1. Nb2W2SSe7 (space group P3m1), neutral Nb vacancy (site 1 of 2), 48-atom cell, from the pure elements: DFT-PBE (remark: doubtful: it includes the strain energy of another functional's geometry) energy of formation 3.78 eV
2. Ag2La (space group No. 227), neutral Ag_La, Ag-rich environment, 24 atoms per supercell: PET-OMAD-S (machine-learned potential) energy of formation 0.03 eV
3. Mg2Sn2As3 (space group R3m), neutral Sn vacancy (3-fold site), 28-atom cell, from the pure elements: PET-MAD-S 1.6 (machine-learned potential) energy of formation 0.88 eV
4. rock-salt BaSe (space group Fm-3m), neutral Ba vacancy, 32-atom cell, Se-rich: DFT-PBEsol energy of formation 2.76 eV
5. Ga3InTe2S2 (space group No. 156), neutral v_Ga (site 2 of 3), 32-atom simulation cell, with respect to the elemental phases: PBE+D4 (remark: doubtful: it includes the strain energy of another functional's geometry) energy of formation 2.24 eV
6. Be3Ti (space group C2/m), neutral Be vacancy (site 2 of 3), 36-atom cell, Be-rich: PET-OMat-S (machine-learned potential) energy of formation 1.50 eV
7. HfTa2ZrN2 (space group No. 99), neutral Hf_i, 24-atom simulation cell, with respect to the elemental phases: DFT-r2SCAN (remark: doubtful: it includes the strain energy of another functional's geometry) energy of formation 6.29 eV
8. Ti3WSi8 (space group C2), neutral O interstitial, 36-atom cell, from the pure elements: r²SCAN+D3(BJ) (remark: doubtful: it includes the strain energy of another functional's geometry) energy of formation -0.78 eV
9. Al5Cu4Ag (space group No. 8), neutral Ag_Cu (next to 2 Ag, 7 Al and 3 Cu), 30-atom simulation cell, with respect to the elemental phases: DFT (LDA) (remark: doubtful: it includes the strain energy of another functional's geometry) energy of formation 0.32 eV
10. TiBe12 (space group No. 12), neutral v_Be (12-fold site), Ti-rich environment, 26 atoms per supercell: DFT-PBE (remark: doubtful: it includes the strain energy of another functional's geometry) energy of formation 1.47 eV
11. Zn3SSe2 (space group No. 186), neutral S_Se (site 1 of 2), 36-atom simulation cell, with respect to the elemental phases: rSCAN (remark: doubtful: it includes the strain energy of another functional's geometry) energy of formation -0.20 eV
12. t-lanthanum niobate, neutral Nb_i, 24-atom simulation cell, with respect to the elemental phases: DFT-PBEsol energy of formation 2.60 eV
13. WC-type niobium mononitride (space group No. 187), neutral O_i, Nb-rich environment, 36 atoms per supercell: DFT-PBEsol energy of formation 0.46 eV
14. Ag7CuO4 (space group No. 166), neutral Cu_i, 24-atom simulation cell, with respect to the elemental phases: DFT-PBE (remark: doubtful: it includes the strain energy of another functional's geometry) energy of formation 0.58 eV
15. Be2Cd2S3Te (space group No. 156), neutral v_S (next to 1 Be), 32-atom simulation cell, with respect to the elemental phases: DFT-PBE energy of formation 1.85 eV
16. GaIn2As3 (space group No. 119), neutral v_Ga, 30-atom simulation cell, with respect to the elemental phases: DFT-PBEsol (remark: doubtful: it includes the strain energy of another functional's geometry) energy of formation 2.93 eV